DFT results

Formula  System  Method  Remark  Core-level N 1s binding-energy shift (relative to the perfect crystal) [eV]
w-aluminium nitride  scandium–vacancy complex (Sc_{Al}–Vac_{N}), charge +1, atom: N with 3 Al at 1.87 to 1.88 Å and 1 Sc at 2.02 Å, 2.0 Å from the defect  HSE06 ΔSCF on r²SCAN geometries  such values missed their lab check  0.14